{"compound": "PrOI", "space_group": "P4/nmm", "method": "HSE06", "remark": "4f levels left out", "calculated Eg [eV]": 4.71}